At the r2SCAN level, Cr as a dilute alloying solute in C2Zr3 in R-3m shows a solution enthalpy ΔH_sol of chromium of 1.77 eV, a heat of solution of chromium at its solubility limit of 1.77 eV and a lattice volume change per dissolved chromium atom of -5.2 Å³.
At the r2SCAN level, a dilute Cr solute in Ta5NbC6 in C2/m shows a solution enthalpy ΔH_sol of chromium of 0.10 eV, a heat of solution of chromium at its solubility limit of 0.11 eV and a lattice volume change per dissolved chromium atom of -2.9 Å³.
According to r2SCAN, a dilute Cr solute in Ti8CN4 in P-4m2 has a solution enthalpy ΔH_sol of chromium of 0.99 eV, a heat of solution of chromium at its solubility limit of 0.99 eV and a lattice volume change per dissolved chromium atom of -1.8 Å³.
At the PBEsol level, Cr as a dilute alloying solute in C2NbTi in R-3m shows a solution enthalpy ΔH_sol of chromium of 0.63 eV, a heat of solution of chromium at its solubility limit of 0.98 eV and a lattice volume change per dissolved chromium atom of -4.5 Å³.